1. uncovered (111) face of rhodium, Cl atom (bonded to 3 Rh of the surface) of reacted SiMe2Cl2 (split into C2H6ClSi (on Rh) and Cl (on Rh)), at a coverage of 1.01/nm²: r2SCAN+rVV10 (remark: other products may be lower) shortest bond length Cl-Rh (to the surface) 2.40 Å, longest bond length Cl-Rh (to the surface) 2.46 Å, height above the adsorbate-free surface's top heavy atom 1.9 Å